Calculated properties

Within r²SCAN, ordered LaAs₀.₂₅P₀.₇₅ [Pm3̄m, No. 221] (temperature: 300, doping: 20) is found to have a theoretical band gap with spin-orbit coupling, negative for an overlap of 0.02 eV.
Hg3TeS2 [Imm2] (temperature: 300, doping: 20) was studied in r²SCAN, where its theoretical band gap with spin-orbit coupling, negative for an overlap equals 0.04 eV.
Tl₃VS₄ [I4̄3m, No. 217] (temperature: 600, doping: 21) was studied in r²SCAN's bands with HSE06's correction to the gap (with spin-orbit coupling), where its theoretical band gap with spin-orbit coupling, negative for an overlap equals 2.71 eV.
SrSiH6 [R-3m] (temperature: 600, doping: 21) was studied in r²SCAN's bands with HSE06's correction to the gap (with spin-orbit coupling), where its theoretical band gap with spin-orbit coupling, negative for an overlap equals 2.98 eV.